Simulation summary

otherwise H-passivated 4H-SiC(000-1) surface with bilayer-high steps, reaction CH3* + H* → CH2* + H2(g) (elimination from an adsorbed fragment; the group's H leaves with the other site's H, and its C atom bonds to that site) at an atom of a step's edge and a top atom bonded to it (Si-CH3 and C-H), 2.62 nm² surface cell
functional: transition-state theory on ωB97M-V//r2SCAN+rVV10
remark: not checked against measurements
log10 of the rate constant in s⁻¹ at 1100 °C: -2.8
log10 of the rate constant in s⁻¹ at 1350 °C: 0.0
log10 of the rate constant in s⁻¹ at 1600 °C: 2.0

RhSi (Pnma, orthorhombic), Si randomly substituted for Rh, 6.0 defects per 100 lattice sites, i.e. 12% of the Rh sublattice, static lattice, directionally averaged
functional: PBEsol + Kubo-Greenwood
remark: not checked against measurements; the host has few or slow carriers, so it may be off severalfold; a cell changed shape, which a film might not allow
residual (zero-temperature) resistivity: 227 μΩ cm
residual resistivity per unit defect concentration: 38 μΩ cm per % of sites

HexSH adsorbed on bare Mo(110), coverage 0.89 per nm², reacted: split into C6H13S (on Mo) and H (on Mo), 1 S-H bond opened
functional: vdW-DF2
remark: the same calculation in r2SCAN+rVV10 missed its lab check; other products may be lower
ΔE_ads, reactive, from the gas phase (exothermic < 0): -2.77 eV

amorphous In-Ga-Zn oxide (In:Ga:Zn = 2:1:1), O atom (neighbours In at 2.08 Å (which has 5 O), In at 2.11 Å (6 O), In at 2.14 Å (5 O)), defect-free, quenched sample 1, 1 eV broadening, energy scale calibrated to ZnO's measured peak
functional: r2SCAN with a full core hole
remark: not checked against measurements; a learned potential made the glass
O K-edge absorption cross section at the 1st of 2 peaks: 1.21 Mb
cross section at the 2nd of 2 maxima in the O K-edge NEXAFS: 0.56 Mb

Ge (Fd-3m, cubic), Ge-site Bi impurity at the 30-degree Shockley partial dislocation, Burgers vector 1/6⟨112⟩, line along ⟨110⟩, glide plane (111), core structure: glide set, with its core atoms paired along the line, one defect per 16.1 Å of line
functional: r²SCAN
nearest-neighbor distance of Bi in bulk, q = +1: 2.7 Å
q_Löwdin(Bi), bulk, defect charge +1: 0.35 e

Au on Ta's site in amorphous Ta50Si20N30, mean over sites
functional: r²SCAN
remark: not checked against measurements; a learned potential made the glass; some hops differ from the host atom's; only 2 sites gave a value; sites were chosen for an easy hop of the host's atom
Eb(solute–V_Ta), neighbouring pair, positive for attraction: 0.68 eV

AlN, (Vac(Al) + Ge(Al)) complex, charge -2, atom: Ge with 4 N at 1.79 to 1.92 Å, part of the defect
functional: r²SCAN
Ge Bader charge q (ground state): 2.02 e

full-Heusler SnNi2Sc, relaxed using the r2SCAN functional
functional: r2SCAN + Boltzmann transport with a constant relaxation time
remark: this method missed its lab check on Hall coefficients for a constant mean free path
ordinary Hall coefficient R0 in the weak-field limit at 295 K (negative for electron-like carriers): 3.42 ×10⁻¹⁰ m³/C

amorphous Ga-Zn-O with Ga:Zn = 2:1, O atom (bonded to 3 Ga; to 2 Ga and 1 Zn without the defect; 4.00 Å from the defect) at an O vacancy holding one H (charge +1; as H on metal; the missing O was bonded to 2 Ga and 1 Zn; nearest metals Ga at 1.8 Å, Zn at 2.2 Å, Ga at 2.8 Å, Ga at 3.1 Å and Ga at 3.3 Å)
functional: r²SCAN
remark: such values missed their lab check; a learned potential made the glass
¹⁷O quadrupolar coupling constant C_Q: 4.39 MHz
EFG asymmetry parameter η: 0.80

the reaction SiCl2I2* → SiClI2* + Cl* on Si-terminated TiSi(210) (axes b < c < a)
functional: rev-vdW-DF2
remark: this method missed its lab check; an adsorbate has partly split; it probably has a faster way to split; no saddle was found on the path
forward barrier on the proposed reaction coordinate, measured from the adsorbed reactant: 0.19 eV

CH3CHO(ads) → CH3CO(ads) + H(ads) on the Ru(10-15) surface
functional: RPBE//rev-vdW-DF2
remark: not checked against measurements
reaction energy E_rxn, non-interacting separate adsorbates: -0.23 eV

clean (-111)-oriented monoclinic HfO2 surface, surface Hf atom (bonded to 6 O, and to S of the adsorbate; 1.1 Å below the adsorbate-free surface's top heavy atom) beside intact adsorbed H2S, adsorbate coverage of 0.76 per nm²
functional: PBEsol ΔSCF on r2SCAN+rVV10 geometries
remark: its lab check passed, but had no case like this; its calibration, in a metal, may not carry over; at best metastable, as a reacted form is lower; less sure for a transition metal in a compound
binding energy Eb of the hafnium 4f7/2 level with respect to the vacuum level of the surface without adsorbates (calibrated to one measured line): 21.45 eV